Simulation summary

PBEsol on HSE06 geometries predicts that a C-on-O substitution adjacent to a B-on-Si substitution (CO–BSi) in alpha-quartz SiO2 [P3221, #154] (defect charge 0, electron spin 1/2, point symmetry ~C1) has a net spin on all the B atoms of 0.01 electrons, a net spin on all the C atoms of 0.69 electrons, a net spin on all the O atoms of 0.24 electrons and a net spin on all the Si atoms of 0.06 electrons.